Calculated properties

Crystal & Space group & Functional & Calculated band gap [eV] \\
\hline
Al2 Lu1 O6 Y1 & R3 & HSE06 & 5.97 \\